Compound	Symmetry	Method	Result
(10-11) AlV3Zr2 surface	#194	r2SCAN meta-GGA	surface energy 2.04 J/m2
Al4GeO8	#12	r2SCAN meta-GGA	formation energy -2.96 eV/atom